[DFT (PBEsol)] B2NP [P3m1], neutral antisite P on the B sublattice (4-fold site), vs. pure elements, 36 atoms/cell (remark: doubtful: it includes the strain energy of another functional's geometry): energy of formation = 5.2 eV
[DFT (r2SCAN)] ordered Cd0.5Zn0.5S0.75Se0.25 [P3m1], neutral missing Cd atom (site 1 of 2), vs. pure elements, 32 atoms/cell: energy of formation = 4.2 eV
[PET-OMAD-S (machine-learned potential)] ordered W0.75Mo0.25 [Cmmm], neutral C interstitial defect, W-rich environment, 36 atoms per supercell: energy of formation = 1.5 eV
[PET-OMat-S (machine-learned potential)] InNi4Sb [P-6m2], neutral antisite In on the Sb sublattice, vs. pure elements, 36 atoms/cell: energy of formation = 0.2 eV